## ordered Zr0.25Ti0.75O2 [P2/m], -2% biaxial strain in the (010) plane
SevenNet-l3i5+D3(BJ) (machine-learned potential) results
strain energy: 9.392 meV per atom
avg. in-plane stress (+ = tension): -6.855 GPa

## InPS4 [I-4], +1% biaxial strain in the (001) plane
DFT (LDA) results
strain energy: 0.153 meV per atom
avg. in-plane stress (+ = tension): 0.209 GPa

## A-lanthanum(III) oxide, +2% uniaxial strain along [11-20]
DFT (PBEsol) results
strain energy: 1.767 meV per atom
axial stress under uniaxial loading (tensile positive): 1.866 GPa

## zinc-blende boron phosphide, +1.5% biaxial strain in the (001) plane
DFT (PBEsol) results
strain energy: 6.059 meV per atom
avg. in-plane stress (+ = tension): 5.345 GPa